crystal, space group, case, functional, remark, result
LaLuNb2S8, I-4, -, PBEsol+DMFT, -, maximum PM-phase persistent d-shell moment 0.055 μB; largest equal-time local magnetic moment of any d shell 1.642 μB
Cr2Mn, "Cmcm, orthorhombic", under biaxial strain of +1.6% in the (010) plane, PBEsol+DMFT, -, maximum PM-phase persistent d-shell moment 0.500 μB; largest equal-time local magnetic moment of any d shell 2.049 μB; quasiparticle mass enhancement 1.424
Fe3Zn, "P4/mmm, tetragonal", -, PBEsol+DMFT, -, maximum PM-phase persistent d-shell moment 1.873 μB; largest equal-time local magnetic moment of any d shell 2.428 μB
Heusler Co2MnGa, -, -, PBEsol+DMFT, -, maximum PM-phase persistent d-shell moment 3.294 μB; largest equal-time local magnetic moment of any d shell 3.505 μB
Ti3Fe, "Immm, orthorhombic", -, PBEsol+DMFT, -, maximum PM-phase persistent d-shell moment 0.151 μB; largest equal-time local magnetic moment of any d shell 1.692 μB; quasiparticle mass enhancement 1.220
FeTaSe3, "P2_1/m, monoclinic", -, PBEsol+DMFT, not the ground state, maximum PM-phase persistent d-shell moment 2.502 μB; largest equal-time local magnetic moment of any d shell 2.722 μB
BaPd2Sn2, C2/m, -, PBEsol+DMFT, -, maximum PM-phase persistent d-shell moment 0.017 μB; largest equal-time local magnetic moment of any d shell 0.632 μB; quasiparticle mass enhancement 1.006
Cr2AlB, "P6_3/mmc, hexagonal", uniaxial strain ∥ [11-20]: -1.6%, PBEsol+DMFT, -, maximum PM-phase persistent d-shell moment 0.335 μB; largest equal-time local magnetic moment of any d shell 1.923 μB; quasiparticle mass enhancement 1.326
TiRuAl2, F-43m, -1.2% biaxial strain in the (001) plane, PBEsol+DMFT, -, maximum PM-phase persistent d-shell moment 0.032 μB; largest equal-time local magnetic moment of any d shell 1.613 μB
Li2PdO3, "C2/m, monoclinic", -, PBEsol+DMFT, -, maximum PM-phase persistent d-shell moment 0.000 μB; largest equal-time local magnetic moment of any d shell 1.103 μB
ScMn2Si2, "I4/mmm, tetragonal", -, PBEsol+DMFT, -, maximum PM-phase persistent d-shell moment 1.719 μB; largest equal-time local magnetic moment of any d shell 2.466 μB
PtNiTe4, "C2/m, monoclinic", -, PBEsol+DMFT, -, maximum PM-phase persistent d-shell moment 0.039 μB; largest equal-time local magnetic moment of any d shell 0.768 μB; quasiparticle mass enhancement 1.026
ordered Zr1.75Ti0.25N, "Imm2, orthorhombic", -, PBEsol+DMFT, -, maximum PM-phase persistent d-shell moment 0.060 μB; largest equal-time local magnetic moment of any d shell 1.470 μB; quasiparticle mass enhancement 1.028
Mn3Ni, "Pm-3m, cubic", -, PBEsol+DMFT, doubtful: the result may owe much to the strain of another method's geometry, maximum PM-phase persistent d-shell moment 0.797 μB; largest equal-time local magnetic moment of any d shell 2.186 μB; quasiparticle mass enhancement 1.996
Ti6O, "P-31m, trigonal", under biaxial strain of +2% in the (11-20) plane, PBEsol+DMFT, -, maximum PM-phase persistent d-shell moment 0.149 μB; largest equal-time local magnetic moment of any d shell 1.655 μB; quasiparticle mass enhancement 1.260
HfTaNiSi3, "Amm2, orthorhombic", -, PBEsol+DMFT, -, maximum PM-phase persistent d-shell moment 0.066 μB; largest equal-time local magnetic moment of any d shell 1.030 μB; quasiparticle mass enhancement 1.099